{"formula": "clean rutile GeO2(110) slab", "case": "ordered monolayer of the thiol C6H6S (R-SH → RS* + H*, R = phenyl, H* on a surface anion)", "xc": "optB88-vdW on rev-vdW-DF2 geometries", "remark": "not checked against measurements; sensitive to the slab's thickness; a small difference, which magnifies errors", "reaction energy per added molecule (on going from 2.80 to 3.74 per nm², negative if favourable) [eV]": -0.2}
{"formula": "clean rutile TiO2(110) slab", "case": "ordered monolayer of the alcohol C18H38O (R-OH → RO* + H*, R = octadecyl, H* on a surface anion)", "xc": "optB88-vdW on rev-vdW-DF2 geometries", "remark": "not checked against measurements; sensitive to the slab's thickness; a small difference, which magnifies errors; at one density or more, protons moved, so the layer isn't quite the equation's product", "reaction energy per added molecule (on going from 2.61 to 3.49 per nm², negative if favourable) [eV]": -3.7}